Calculated properties

Compound, Space group, System, Method, Result
Na2Au, I4/mcm, "wavelength: 633, thickness: 10", DFT (PBEsol), least plasma energy over polarisations 4.40 eV; reflectance at 633 nm 80 %; plasmonic quality −ε1/ε2 at 633 nm 3.00; lightness L* 89; redness a* -1; yellowness b* 13
Sc2ZrS4, Cmmm, -, DFT (r2SCAN), least plasma energy over polarisations 3.82 eV; share of sunlight that a flat surface absorbs 59 %; plasmonic quality −ε1/ε2 at 633 nm 0.00; reflectance at 633 nm 13 %; transmittance of daylight through a film 10 nm thick 83 %; contrast of the reflectance between polarisations at 633 nm 8 points